DFT results

compound, symmetry, system, theory, remark, result
Y5Ge2O12, C2/m, "ε_[100] = -3.6%, uniaxial", r²SCAN, -, DOS near E_F (about ±0.4 eV) 0.674 states/eV per atom; energy difference ΔE with respect to the unstrained lattice 11.52 meV/atom; uniaxial stress σ (positive in tension) -7.848 GPa
GeSc2S2Te2, Pmm2, at 0.5 GPa, r2SCAN+D3(BJ), doubtful, DOS near E_F (about ±0.4 eV) 0.082 states/eV per atom
Ti2PtSiGe, Immm, -, GGA-PBEsol, "doubtful: the average over energy may be far from the value at the Fermi level itself, and can even change the other way", DOS near E_F (about ±0.4 eV) 0.642 states/eV per atom
Mn6C2O, P42/mnm, -, HSE, doubtful: the cell isn't fully relaxed, DOS near E_F (about ±0.4 eV) 0.363 states/eV per atom; spin polarisation of the electronic states near the Fermi level -18.82 %; maximum local spin moment 3.977 μB
As4PbS8, F-43m, at 4.5 GPa, PBEsol+D3, -, DOS near E_F (about ±0.4 eV) 0.310 states/eV per atom
Tl-2212 (Ba2CaCu2Tl2O8), -, -, r²SCAN, -, DOS near E_F (about ±0.4 eV) 0.139 states/eV per atom
Sc2CrNi9, P4/mmm, -, BEEF-vdW, -, DOS near E_F (about ±0.4 eV) 1.006 states/eV per atom; spin polarisation of the electronic states near the Fermi level 33.66 %; maximum local spin moment 1.722 μB
Al2BN2P, P3m1, -, r²SCAN, -, DOS near E_F (about ±0.4 eV) 0.121 states/eV per atom
ZrFe2Pd9, P4/mmm, -, PBEsol+SOC, -, DOS near E_F (about ±0.4 eV) 0.867 states/eV per atom; maximum local spin moment 3.299 μB; highest atom-resolved orbital moment m_L in absolute value 0.076 μB
IrAl2BiO8, Cmmm, -, r²SCAN, -, DOS near E_F (about ±0.4 eV) 0.125 states/eV per atom; spin polarisation of the electronic states near the Fermi level 0.14 %; maximum local spin moment 1.067 μB
Pd5Ni2Si2Ge2, P3m1, -, r²SCAN, -, DOS near E_F (about ±0.4 eV) 0.352 states/eV per atom
GaAlNSb, Pmc2_1, -, r²SCAN, -, DOS near E_F (about ±0.4 eV) 0.178 states/eV per atom
TiNb2WCo2, I4mm, -1.5% biaxial strain in the (001) plane, GGA-PBEsol, -, DOS near E_F (about ±0.4 eV) 1.097 states/eV per atom; energy difference ΔE with respect to the unstrained lattice 7.939 meV/atom; mean in-plane normal stress in the tension-positive convention -5.809 GPa
Ba7Y3O2, Cmmm, same cell size and shape as Ba7In3O2, GGA-PBEsol, -, DOS near E_F (about ±0.4 eV) 1.361 states/eV per atom; shear modulus (VRH average) 16.00 GPa; Young's modulus (Voigt–Reuss–Hill average) 40.74 GPa; Poisson's ratio (Voigt–Reuss–Hill average) 0.273; longitudinal acoustic velocity (polycrystalline average) 3.061 km/s; polycrystalline shear wave velocity 1.710 km/s
Ti2TaAlIr4Co8, Fmm2, -, mBEEF, -, DOS near E_F (about ±0.4 eV) 0.607 states/eV per atom; spin polarisation of the electronic states near the Fermi level -47.48 %; maximum local spin moment 1.742 μB
MnFe3Ni12, P4/mmm, "ε_[110] = +1%, uniaxial", TM, -, DOS near E_F (about ±0.4 eV) 0.715 states/eV per atom; spin polarisation of the electronic states near the Fermi level -49.00 %; maximum local spin moment 3.355 μB